compound	theory	remark	thermochemical threshold energy at 0 K [eV]
gas-phase dissociative electron attachment e⁻ + MoCp → Mo⁻ + Cp	CCSD(T)//ωB97X-D3(BJ)	not checked against measurements	1.66
gas-phase ion-pair formation e⁻ + BeMe → Be⁺ + CH3⁻ + e⁻	ωB97M-V//ωB97X-D3(BJ)	not checked against measurements	11.08